LDA run on Sb2TiAlO6 (I4/m), pressure: 12 GPa finished: D(E) averaged from about 0.2 eV below to about 0.2 eV above E_F = 0.296 states/eV per atom
r2SCAN+D3(BJ) run on CuLiS (F-43m), pressure: 4 GPa finished: static dielectric constant ε_0 = 9.2
SevenNet-l3i5 (machine-learned potential) run on Mg3AlGaO6 (R3m) finished: formation energy per atom = -2.46 eV per atom
PET-MAD-S 1.6+D3(BJ) (machine-learned potential) run on cubic BaZrO3 (Pm-3m), +2.4% biaxial strain in the (110) plane, other dimensions held finished: lowest zone-centre optic mode frequency (negative when imaginary) = 76.66 1/cm